DFT results

formula, space group, system, functional, remark, relative energy taking the C2 atomic ordering with 75% unlike-species pairs as zero [meV/atom]
triclinic GeSiO₄, No. 1, P1 order with 50% unlike pairs, GGA-PBE, "doubtful: the cells may differ in a second way, such as a distortion that only some of them made, so their differences needn't come from the stated change", -14.78